r2SCAN+D4 predicts that BiScTe3 (C2/c) (temperature: 300) has a lattice thermal conductivity along c at 300 K by the Boltzmann equation in r2SCAN of 0.89 W/(m K).
r2SCAN predicts that La4YbSi3O13 (#173) (temperature: 300) has a lattice thermal conductivity along c at 300 K by the Boltzmann equation in r2SCAN of 1.76 W/(m K).
r2SCAN predicts that zircon-type yttrium arsenate (temperature: 300) has a lattice thermal conductivity along c at 300 K by the Boltzmann equation in r2SCAN of 17.91 W/(m K).
r2SCAN gives B7O3N5 (#160) (temperature: 300, grain: 20) a lattice thermal conductivity along c at 300 K by the Boltzmann equation in r2SCAN of 120.61 W/(m K).
r2SCAN+rVV10 gives ScSbTe3 (#15) (temperature: 300) a lattice thermal conductivity along c at 300 K by the Boltzmann equation in r2SCAN of 1.50 W/(m K).
r2SCAN+rVV10 gives KNaAl2Sb8 (#31) (temperature: 300) a lattice thermal conductivity along c at 300 K by the Boltzmann equation in r2SCAN of 0.47 W/(m K).
r2SCAN+rVV10 predicts that MgZnSe2 (#160) (temperature: 300) has a lattice thermal conductivity along c at 300 K by the Boltzmann equation in r2SCAN of 10.22 W/(m K).
r2SCAN gives InBr3 (Fddd) (temperature: 300) a lattice thermal conductivity along c at 300 K by the Boltzmann equation in r2SCAN of 1.30 W/(m K).
r2SCAN+rVV10 predicts that Sr2MgBi2 (#36) (temperature: 300) has a lattice thermal conductivity along c at 300 K by the Boltzmann equation in r2SCAN of 1.41 W/(m K).
r2SCAN gives LuAgMgTe3 (#186) (temperature: 300) a lattice thermal conductivity along c at 300 K by the Boltzmann equation in r2SCAN of 0.69 W/(m K).
r2SCAN+rVV10 predicts that Lu3Au3Sb4 (I-43d) (temperature: 300) has a lattice thermal conductivity along c at 300 K by the Boltzmann equation in r2SCAN of 1.19 W/(m K).
r2SCAN gives AgAl2Si2As5 (#5) (temperature: 300, grain: 50) a lattice thermal conductivity along c at 300 K by the Boltzmann equation in r2SCAN of 9.17 W/(m K) and a share of the lattice thermal conductivity in r2SCAN at 300 K that is left in grains of 50 nm of 30 %.